Calculated properties

At the r²SCAN, against HSE06's band edges level, the point defect Hᵢ in BiO₅PbV in #12 shows an EC − ED of 0.94 eV, a depth of the defect's deepest level from the nearer band edge of 0.94 eV, an EA − EV of 2.87 eV and a ΔE_form(H_i, q = +1, EF = E_VBM) for a H₂ gas reservoir of -1.49 eV.